Computed values

trigonal Pt6Si2Ti (space group P3) | PBEsol | lattice constant a 6.691 Å | lattice constant c 3.418 Å
hexagonal ordered W0.25Mo0.75Te2 (space group P-6m2), neutral vacancy on the Mo sublattice (site 2 of 2), 36-site supercell | rev-vdW-DF2 | mean outward shift of the defect site's first shell of neighbours -0.070 Å | largest shift of a host atom 0.078 Å